r2SCAN predicts that SrPt$_{4}$ZnSb in R$\bar{3}$, No. 148 has a σ$_{abs}$/V for a small spherical nanoparticle in water at λ = 400–700 nm of 15 μm²/μm³ and a σ$_{abs}$/V for a small spherical nanoparticle in water at λ = 700–1350 nm of 3.8 μm²/μm³.
r2SCAN gives Zr$_{2}$MnPd$_{9}$ in P4/mmm, No. 123 a Zr–Pd nearest-neighbor distance of 2.77 Å, a Mn–Pd nearest-neighbor distance of 2.79 Å and a Pd–Pd nearest-neighbor distance of 2.79 Å.